Simulation summary

Q: What does transition-state theory on optB88-vdW//r2SCAN+rVV10 give for the reaction [CHO2]* + HfCl4 → Cl* + [CHO2]HfCl3* at a full inhibitor layer of HCOOH (bound by HCOOH + OH* → CHO2* + H2O; 6.7 per nm²) on amorphous HfO2 with 6.7 OH/nm² (A = 1.19 nm², P = 10 Pa) (remark: not checked against measurements; from a constrained structure, not a true saddle; in the adsorbed product the ligand only bridges to the surface; no saddle was found; one patch of a glass that a learned potential made; the product can fall back, so it assumes a further step that takes 1 s; with estimated vibrations)?
A: The log10 of the net rate per site in s⁻¹, ignoring competing reactions (150 °C) is -1.3, the log10 of the net rate per site in s⁻¹, ignoring competing reactions (250 °C) is -3.6 and the log10 of the net rate per site in s⁻¹, ignoring competing reactions (350 °C) is -5.2.